At the r2SCAN linear response level, PbNiO3 (R3c) shows an energy width of the spin-wave dispersion from a linear-response (LR) calculation of 99 meV, a Weiss constant θ from linear-response Jij of -346 K and a spin-wave velocity (linear response) of 34.9 km/s.

According to r2SCANh, monoclinic CaLu₂HfO₆ (Pc) has a calculated electronic band gap of 6.42 eV.

At the PBE0 level, orthorhombic Cu(OH)F (copper(II) hydroxyfluoride) (Pna2₁) shows an enthalpy of formation of -1.29 eV/atom.

According to HSE06 hybrid DFT, orthorhombic Ag₂IBr (Pna2₁) has a calculated electronic band gap of 2.46 eV.